DFT results

Compound & System & Functional & Remark & Barrier height from the separately adsorbed reactants [eV] \\
\hline
reaction Sc(Me-amd)* + H* → Sc* + HMe-amd* on Sc/Si-terminated ScSi(010) (axes c < a < b) & HMe-amd: N,N'-dimethylacetamidine, Me-amd: N,N'-dimethylacetamidinate & optB88-vdW//rev-vdW-DF2 & the same calculation in rev-vdW-DF2 missed its lab check; the program warned about an electronic state & 2.77 \\
surface step Al(CH₃)* + H* → Al* + CH₄* on the Al/Ir-terminated IrAl(110) surface & - & rev-vdW-DF2 & this method missed its lab check & 1.97 \\
reaction Ti(CH3)Cl3* + Si* → Ti(CH3)Cl2* + SiCl* on Si-terminated C54-TiSi2(111) & - & r²SCAN+rVV10//rev-vdW-DF2 & the same calculation in rev-vdW-DF2 missed its lab check; the surface itself rearranges; the barrier may be too low, as DFT didn't follow the whole path & 0.54 \\
reaction TaNF* + H* → TaN* + HF* on N-terminated ε-TaN(10-11) & - & RPBE//rev-vdW-DF2 & a reactant or product has no intact minimum & 3.75 \\
the reaction HCOOH* + I* → HCOO* + HI* on Mo(321) & - & RPBE//rev-vdW-DF2 & - & 1.13 \\
reaction Ru(Cp)* + O* → Ru* + cyclo[CH(O)CHCHCHCH]* on Ru(10-15) & - & rev-vdW-DF2 & this method missed its lab check; the saddle is only one stage's, and another may be higher; the barrier may be far too high, as the path may not begin at the reactant's lowest pose; DFT didn't follow the whole path & 2.37 \\
reaction H2O* + O* → 2 OH* on Si-terminated tetragonal MoSi2(112) & - & r²SCAN+rVV10//rev-vdW-DF2 & the same calculation in rev-vdW-DF2 missed its lab check; a lower minimum lies just before the saddle; the top lies below the separated reactants or products & -0.31 \\
reaction of adsorbed Rh(CH₂CHCH₂) with adsorbed H to give adsorbed Rh and adsorbed CH₃CHCH₂ on Al/Rh-terminated RhAl(110) & - & r²SCAN+rVV10//rev-vdW-DF2 & the same calculation in rev-vdW-DF2 missed its lab check; the saddle is only one stage's, and another may be higher; DFT didn't follow the whole path & 0.78 \\
c-[C(CHCH)CHCHCHCH]* + O* → c-[C(CHC)CHCHCHCH]* + OH* on Ir(111) & - & rev-vdW-DF2 & this method missed its lab check & 1.39 \\
CCCHCCHO* + O* → CCCHCCO* + OH* on Cu(111) & - & RPBE//rev-vdW-DF2 & - & 1.22 \\
CH₃CH₂C(O)CHCHCHCH* + O* → CH₃CHC(O)CHCHCHCH* + OH* on Ni(111) & - & rev-vdW-DF2 & this method missed its lab check; the barrier may be too low, as DFT didn't follow the whole path & 0.80 \\
surface step HfCl₄* + H* → HfCl₃* + HCl* on the Hf/N-terminated (100) face of HfN & - & rev-vdW-DF2 & this method missed its lab check; the program warned about an electronic state; freeing the products takes more than this barrier; probably too high; only an estimate, as no saddle converged; a reactant or product has no intact minimum & 2.91 \\
Langmuir–Hinshelwood reaction between Mo(NH)(OH)* and H* giving Mo(NH)* and H₂O* on Mo/N-terminated beta-Mo₂N(001) & - & r²SCAN+rVV10//rev-vdW-DF2 & the same calculation in rev-vdW-DF2 missed its lab check; probably too high; only an estimate, as no saddle converged & 2.92 \\
CH₃N(CH₃)CH₂CHN(CH₃)CH₃* + O* → CH₃N(CH₃)CHCHN(CH₃)CH₃* + OH* on Co(0001) & - & r²SCAN+rVV10//rev-vdW-DF2 & the same calculation in rev-vdW-DF2 missed its lab check & 1.19 \\
step in which adsorbed AlH(CH₃)₂F and adsorbed TaF₄ react to give adsorbed Ta(CH₃)F₄ and adsorbed AlH(CH₃)F on Al-terminated Al₃Ta(110) & - & rev-vdW-DF2 & this method missed its lab check & 1.35 \\
reaction AlCl* + H* → Al* + HCl* on Al-terminated γ-TiAl(110) & - & r²SCAN+rVV10//rev-vdW-DF2 & the same calculation in rev-vdW-DF2 missed its lab check; the slab's lower magnetic state isn't used & 2.88 \\
the reaction NH3* + Cl* → NH2* + HCl* on Al/Co-terminated CoAl(110) & - & r²SCAN+rVV10//rev-vdW-DF2 & the same calculation in rev-vdW-DF2 missed its lab check; the slab's lower magnetic state isn't used; the top lies below the separated reactants or products & 1.84 \\
C₂H₅* + O* → CH₃CH* + OH* on Rh(211) & - & r²SCAN+rVV10//rev-vdW-DF2 & the same calculation in rev-vdW-DF2 missed its lab check; the slab's lower magnetic state isn't used & 1.13 \\
adsorbed TiI₂ + adsorbed H → adsorbed TiI + adsorbed HI on Al-terminated Al₃Ti(110) & - & RPBE//rev-vdW-DF2 & only an estimate, as no saddle converged & 1.71 \\
the reaction Zr(N(CH3)2)* + H* → Zr* + HN(CH3)2* on Si-terminated ZrSi2(021) (axes c < a < b) & - & RPBE//rev-vdW-DF2 & - & 2.51 \\
reaction TaH3Cp2* + H* → TaH2Cp2* + H2* on Si-terminated TaSi2(10-12) & - & optB88-vdW//rev-vdW-DF2 & the same calculation in rev-vdW-DF2 missed its lab check & 0.98 \\
surface step NH₃* + F* → NH₂* + HF* on the Ni/Si-terminated (111) face of NiSi & - & optB88-vdW//rev-vdW-DF2 & the same calculation in rev-vdW-DF2 missed its lab check; the top lies below the separated reactants or products & 1.43 \\
surface step Ti(NH)Cl* + H* → Ti(NH)* + HCl* on the N/Ti-terminated (100) face of TiN & - & optB88-vdW//rev-vdW-DF2 & the same calculation in rev-vdW-DF2 missed its lab check; the saddle is only one stage's, and another may be higher; freeing the products takes more than this barrier; a lower minimum lies just before the saddle; DFT didn't follow the whole path; a reactant or product has no intact minimum & 2.48 \\
step in which adsorbed MoCl₅ and adsorbed SiCl₃ react to give adsorbed MoCl₄ and adsorbed SiCl₄ on Si-terminated Mo₃Si(110) & - & optB88-vdW//rev-vdW-DF2 & the same calculation in rev-vdW-DF2 missed its lab check; the top lies below the separated reactants or products & 0.61 \\